Calculated properties

With r²SCAN+rVV10, we obtain for the reaction [C4H9S]* + Hf(NMe2)4 → NMe2* + [C4H9S]Hf(NMe2)3 (Hf(NMe2)4 = tetrakis(dimethylamido)hafnium) at a full inhibitor layer of butanethiol (bound by BuSH → C4H9S* + ½ H2; 5.7 per nm²) on clean Ru(0001) surface (A = 1.57 nm² per cell) (remark: not checked against measurements; a surface atom is drawn up, over an unknown barrier; an inhibitor lifts off the surface, over an unknown barrier; from a constrained structure, not a true saddle) a TS energy relative to separated reactants of 4.79 eV and an activation barrier from the adsorbed state of 5.37 eV.

With RPBE//r²SCAN+rVV10, we obtain for the reaction Ru(tmm)(CO)3 → Ru(tmm)(CO)2* + CO* (Ru(tmm)(CO)3 = tricarbonyl(trimethylenemethane)ruthenium) on bare Mo(110) (1.12 nm² cell) (remark: not checked against measurements) an annealed-surface reaction energy, separated reactants to adsorbed products of -2.73 eV.

Calculations on gaseous SnCl2 (name: tin dichloride) with PBE0-D3(BJ)//ωB97X-D3(BJ) (remark: not checked against measurements) yield an ionization energy without geometry relaxation of 10.07 eV, an IE_ad of 9.85 eV, a vertical electron affinity EA_v of 1.39 eV, an adiabatic electron affinity (EA_a) of 1.61 eV and an anion VDE of 1.75 eV.

With ωB97M-V/C-PCM//B3LYP-D4, we obtain for the H₃PO₄-assisted Si(NH₂)F₂-NHSiH₃ + H2O reaction (aqueous Si–N cleavage, silicon nitride cluster model) (associative pathway, 3 additional explicit waters, etchant concentration 1 mol/L) (remark: this method missed its lab check) a ΔG(INT7) vs. separated reactants (adduct, 25 °C) of -46.0 kJ/mol, a Gibbs energy of the eighth transition state relative to the separated reactants (Si-N breaks, 25 °C) of -7.6 kJ/mol and a ΔG of the product complex vs. separated reactants (25 °C) of -49.8 kJ/mol.